{"formula": "reaction Mo((CH3)3CN)N* → Mo((CH3)3CN)* + N* on Mo/N-terminated β-Mo2N(001)", "xc": "RPBE//rev-vdW-DF2", "remark": "this method puts whole depositions too far uphill; the program warned about an electronic state", "reaction energy E_rxn, non-interacting separate adsorbates [eV]": 0.50}
{"formula": "SiBr2I2_ads → SiBr2I_ads + I_ads on silicon-terminated Mo3Si(110)", "xc": "optB88-vdW//rev-vdW-DF2", "remark": "not checked against measurements", "reaction energy E_rxn, non-interacting separate adsorbates [eV]": -0.47}
{"formula": "elementary step CC(O)CHCO* + * → OCCHCO* + C* on Ru(10-11)", "xc": "RPBE//rev-vdW-DF2", "remark": "not checked against measurements", "reaction energy E_rxn, non-interacting separate adsorbates [eV]": -0.89}
{"formula": "clean copper (111) surface", "case": "reaction Si(nBu)(OH)3 → C4H11O3Si* + H* (by C-H scission; Si(nBu)(OH)3 = butyltrihydroxysilane), 0.88 nm² surface unit cell", "xc": "rev-vdW-DF2//r²SCAN+rVV10", "remark": "not checked against measurements", "reaction energy with the products still adsorbed and the surface annealed, referenced to the separated reactants [eV]": 0.10}
{"formula": "BHI* dissociation to BH* + I* at the (321) surface of molybdenum", "xc": "RPBE//rev-vdW-DF2", "remark": "not checked against measurements", "reaction energy E_rxn, non-interacting separate adsorbates [eV]": -1.67}
{"formula": "Si3N4 glass", "case": "reaction Si-N + H2S → Si-SH + H-N of one molecule with one Si-N bond, attack on Si bonded to 4 N, cleaving one typical 1.81 Å bond to N that links 3 Si, at 114° and 125° to that bond", "xc": "r²SCAN on r²SCAN+rVV10 geometries", "remark": "the same calculation in r2SCAN+rVV10 missed its lab check on reaction energies; a learned potential made the glass; other bonds change too", "ΔE_r with respect to the isolated gas molecule and the empty glass host (exothermic if < 0) [eV]": 4.32}
{"formula": "HCO(ads) → CO(ads) + H(ads) on Si-terminated C54-phase TiSi2(111)", "xc": "r²SCAN+rVV10//rev-vdW-DF2", "remark": "not checked against measurements", "reaction energy E_rxn, non-interacting separate adsorbates [eV]": -0.13}
{"formula": "the reaction AlHI2* → AlI2* + H* on Al/Co-terminated CoAl(110)", "xc": "RPBE//rev-vdW-DF2", "remark": "this method puts whole depositions too far uphill; an adsorbate has partly split; a bond is so stretched that an adsorbate may be little more than its pieces", "reaction energy E_rxn, non-interacting separate adsorbates [eV]": -0.71}
{"formula": "Si4O5N2 glass", "case": "reaction Si-N + NH3 → Si-NH2 + H-N of one molecule with one Si-N bond, attack on Si bonded to 4 N, cleaving one typical 1.71 Å bond to N that links 3 Si, at 113° and 129° to that bond", "xc": "r²SCAN+rVV10", "remark": "this method missed its lab check on reaction energies; a learned potential made the glass; other bonds change too; the attacked bond doesn't fully break", "ΔE_r with respect to the isolated gas molecule and the empty glass host (exothermic if < 0) [eV]": 2.05}
{"formula": "reaction NH* → H* + N* on N/Ti-terminated TiN(100)", "xc": "optB88-vdW//rev-vdW-DF2", "remark": "not checked against measurements", "reaction energy E_rxn, non-interacting separate adsorbates [eV]": 1.55}
{"formula": "reaction CoCp(CO)2* → Co(cyclo[CCHCHCHCH])(CO)2* + H* on Co(0001)", "xc": "optB88-vdW//rev-vdW-DF2", "remark": "this method puts whole depositions too far uphill", "reaction energy E_rxn, non-interacting separate adsorbates [eV]": 0.01}
{"formula": "Si(100)-(2×1), with one Br on each dimer atom", "case": "etch step (*Si)2SiBr2 + F(g) → (*Si)SiBr2F + *Si• (F• breaking the Si-Si back bond; once the site has reacted with 1 Br2), 1.18 nm² cell", "xc": "HSE06-D3(BJ)//r²SCAN+rVV10", "remark": "not checked against measurements; includes the strain of a crowded layer; its electronic state is in doubt; one ligand starts as a bridge to another atom; other bonds change too", "energy of reaction, separated reactants to product [eV]": -3.64}